Compound  System  Theory  Remark  Result
bare Cu(111) slab  reaction [CH3S]* + Hf(NMe2)4 → NMe2* + [CH3S]Hf(NMe2)3 (Hf(NMe2)4 = tetrakis(dimethylamido)hafnium) at a full inhibitor layer of methanethiol (bound by MeSH → CH3S* + ½ H2; 6.1 per nm²), supercell area of 1.48 nm²  r2SCAN+rVV10  not checked against measurements; the separated products may be too high  ΔE, separated reactants → separated products 1.53 eV
glassy Si3N4  reaction Si-N + NH3 → Si-NH2 + H-N of one molecule with one Si-N bond, for one representative 1.74 Å Si–N bond, attacked Si coordinated by 4 N, leaving N by 3 Si, at 118° and 124° to the breaking bond  rev-vdW-DF2 on r2SCAN+rVV10 geometries  the same calculation in r2SCAN+rVV10 missed its lab check on reaction energies; a learned potential made the glass; other bonds change too; the attacked bond doesn't fully break  product-state energy with the free molecule plus empty glass as the zero of energy (negative = more stable) 2.57 eV
bare Ru(0001) slab  reaction Ru(chd)(CO)3 → C9H7O3Ru* + H* (by C-H scission; Ru(chd)(CO)3 = tricarbonyl(1,3-cyclohexadiene)ruthenium) at a full inhibitor layer of acetic acid (bound by AcOH → C2H3O2* + ½ H2; 7.6 per nm²), less one molecule per cell,, supercell area of 1.57 nm²  rev-vdW-DF2//r2SCAN+rVV10  not checked against measurements; a product has no bond to the surface, and might desorb  adsorbed-product state energy with respect to the isolated reactants 0.52 eV
Cl–H bond cleavage in adsorbed HCl, leaving Cl* and H*, on Mo3Si(110) with Si termination  -  r2SCAN+rVV10//rev-vdW-DF2  not checked against measurements  reaction energy with each species adsorbed separately -0.90 eV
reaction of adsorbed Al(CH3)2Cl with adsorbed TiF4 to give adsorbed Al(CH3)2ClF and adsorbed TiF3 on Al-terminated γ-TiAl(110)  -  rev-vdW-DF2  this method puts whole depositions too far uphill  reaction energy with each species adsorbed separately 0.47 eV
the reaction IrH(PF3)4* → IrH(PF3)3* + PF3* on Si-terminated IrSi(011) (axes b < a < c)  -  r2SCAN+rVV10//rev-vdW-DF2  this method puts whole depositions too far uphill  reaction energy with each species adsorbed separately -2.17 eV
MoONCl* + H* → MoON* + HCl* on the Mo/N-terminated β-Mo2N(001) surface  -  RPBE//rev-vdW-DF2  this method puts whole depositions too far uphill  reaction energy with each species adsorbed separately 2.43 eV
Re(0001) at a terrace loading of 5.7 Cl/nm²  etch step *ReCl4 + *Cl → ReCl5(g) (the Re is an adatom, and takes Cl from the terrace), cell area 1.05 nm²  RPBE//r2SCAN+rVV10  not checked against measurements; the open-shell product is less sure  ΔE_rxn (to separated products) 1.60 eV
surface reaction CHCH(C)O_ads → CHCHO_ads + C_ads over Ir(211)  -  rev-vdW-DF2  not checked against measurements  reaction energy with each species adsorbed separately -0.68 eV
elementary step CH3CH2CH2* + * → CH3CHCH2* + H* on Co(0001)  -  rev-vdW-DF2  not checked against measurements  reaction energy with each species adsorbed separately -0.35 eV
dissociation of adsorbed Ti(NH3)Cl into adsorbed Ti(NH3) and Cl on the N/Ti-terminated TiN(100) surface  -  rev-vdW-DF2  this method puts whole depositions too far uphill  reaction energy with each species adsorbed separately 1.15 eV
the reaction SiCl3F* → SiCl2F* + Cl* on Si-terminated PtSi(011) (axes b < a < c)  -  optB88-vdW//rev-vdW-DF2  not checked against measurements  reaction energy with each species adsorbed separately -1.34 eV
bare W(110) slab  reaction MoCl5 → MoCl4* + Cl* at a full inhibitor layer of pyrrole (bound by pyrrole → C4H4N* + ½ H2; 4.7 per nm²), supercell area of 1.48 nm²  optB88-vdW//r2SCAN+rVV10  not checked against measurements  adsorbed-product state energy with respect to the isolated reactants -0.90 eV
the reaction cyclo[CH2CH2CH2CH2CH2CH]* → cyclo[CH2CH2CH2CH2CHCH]* + H* on Al-terminated RuAl(100)  -  rev-vdW-DF2  not checked against measurements  reaction energy with each species adsorbed separately 0.52 eV
reaction Co(tmeda)Cl2* → Co(CH3N(CH2)CH2CH2N(CH3)CH3)Cl2* + H* on Co/Si-terminated CoSi(100)  tmeda: tetramethylethylenediamine  RPBE//rev-vdW-DF2  this method puts whole depositions too far uphill  reaction energy with each species adsorbed separately 0.73 eV
the reaction SiClF* → SiF* + Cl* on Si/Ti-terminated C54-TiSi2(131) (axes a < b < c)  -  rev-vdW-DF2  not checked against measurements  reaction energy with each species adsorbed separately -0.40 eV
reaction NH3* + F* → NH2* + HF* on the Mo(321) surface  -  rev-vdW-DF2  not checked against measurements  reaction energy with each species adsorbed separately 0.83 eV
dissociation of adsorbed SiCl2I into SiClI* and Cl* on Si-terminated t-WSi2(112) (tetragonal)  -  optB88-vdW//rev-vdW-DF2  not checked against measurements  reaction energy with each species adsorbed separately -0.39 eV
a-Si:H (10% H, H12Si108 cell)  reaction Si-H + H2O → Si-OH + H2 of one molecule with one Si-H bond, at one 1.5 Å bond picked for a low transition state, with the attacked Si bonded to H at 1.50, Si at 2.30, Si at 2.32 and Si at 2.32 Å, and the leaving H to 1 Si  r2SCAN on r2SCAN+rVV10 geometries  the same calculation in r2SCAN+rVV10 missed its lab check on reaction energies; a learned potential made the glass; some cells of the glass have a lower form  reaction energy (relative to the gas-phase molecule and pristine glass, by-product in the gas phase, negative if exothermic) -0.68 eV
amorphous InGaZnO4 with a surface OH concentration of 6.9 per nm²  reaction O-GaEt2* + H2O → O-GaEt(OH)* + C2H6 (co-reactant's ligand exchange; following O-H* + GaEt3 → O-GaEt2* + C2H6; the grafted Ga is bonded to two O of the surface), surface supercell of 1.16 nm²  rev-vdW-DF2//r2SCAN+rVV10  not checked against measurements; one patch of a glass that a learned potential made  energy of reaction between isolated reactants and isolated products -0.87 eV; reaction energy for the lowest-energy site found, between separated reactants and separated products -1.12 eV; reaction energy ΔE, separated reactants → adsorbed products (before desorption) -1.09 eV; desorption energy of the gaseous product 0.22 eV
elementary step CH3CCHC* + * → CH2CCHC* + H* on Ni(111)  -  RPBE//rev-vdW-DF2  not checked against measurements  reaction energy with each species adsorbed separately 0.10 eV
Si(111), with one F on each top Si atom  etch step (*Si)3SiF + H(g) → (*Si)2SiHF + *Si• (H• breaking the Si-Si back bond), 1.15 nm² cell  rev-vdW-DF2//r2SCAN+rVV10  not checked against measurements; its electronic state is in doubt  reaction energy from the separated reactants to the product -1.10 eV
bare Si(001)-(2×1) surface, biaxial strain −1.5%  reaction C (adatom) + Si (top layer) → C (top layer) + Si (adatom) (an adatom's exchange into the top layer), surface supercell of 2.29 nm²  RPBE//r2SCAN+rVV10  not checked against measurements  energy of reaction -0.49 eV
surface reaction CH3OH_ads → CH3_ads + OH_ads on Al3Ti(110), Al termination  -  optB88-vdW//rev-vdW-DF2  not checked against measurements  reaction energy with each species adsorbed separately -1.34 eV
reaction Al(Me-amd)I2* → AlI2* + Me-amd* on Al-terminated θ-CuAl2(001)  Me-amd: N,N'-dimethylacetamidinate  optB88-vdW//rev-vdW-DF2  this method puts whole depositions too far uphill  reaction energy with each species adsorbed separately -0.11 eV
the reaction CH3CHCH* → CH2CHCH* + H* on Al/Ni-terminated NiAl(110)  -  rev-vdW-DF2  not checked against measurements  reaction energy with each species adsorbed separately 0.26 eV
OH-covered Cu2O(100) (5.6 bridging OH per nm²), a model for native Cu oxide  reaction Ru(acac)2(CO)2 → Ru(acac)2(CO)* + CO (Ru(acac)2(CO)2 = bis(acetylacetonato)dicarbonylruthenium), supercell area of 1.43 nm²  optB88-vdW//r2SCAN+rVV10  not checked against measurements  adsorbed-product state energy with respect to the isolated reactants -0.05 eV; ΔE, separated reactants → separated products 0.08 eV; desorption energy of the gaseous by-product 0.12 eV
OH-terminated amorphous Al2O3 (7.2 OH nm⁻²)  reaction O-H* + CoCp(CO)2 → O-Co(CO)2* + CpH (CoCp(CO)2 = dicarbonyl(cyclopentadienyl)cobalt), supercell area of 1.11 nm²  r2SCAN+rVV10  not checked against measurements; one patch of a glass that a learned potential made; the slab has a lower form  adsorbed-product state energy with respect to the isolated reactants -0.27 eV; ΔE, separated reactants → separated products 0.28 eV; desorption energy of the gaseous by-product 0.55 eV
the reaction Rh(CH2CHCH2)2* + O* → Rh(CH2CHCH2)(CH2CHCH)* + OH* on Rh(211)  -  r2SCAN+rVV10//rev-vdW-DF2  this method puts whole depositions too far uphill; the slab's lower magnetic state isn't used  reaction energy with each species adsorbed separately -0.45 eV
the reaction SiF2I2* → SiFI2* + F* on Si-terminated MnP-type RhSi(011) (axes b < a < c)  -  optB88-vdW//rev-vdW-DF2  not checked against measurements  reaction energy with each species adsorbed separately -1.35 eV
dissociation of adsorbed MoO2I into MoOI* and O* on Si-terminated t-MoSi2(112) (tetragonal)  -  RPBE//rev-vdW-DF2  this method puts whole depositions too far uphill; the surface itself rearranges  reaction energy with each species adsorbed separately 0.01 eV
reaction Rh(acac)3* + H* → Rh(acac)2* + Hacac* on Al/Rh-terminated RhAl(110)  Hacac: acetylacetone (enol), acac: acetylacetonate  rev-vdW-DF2  this method puts whole depositions too far uphill  reaction energy with each species adsorbed separately -1.83 eV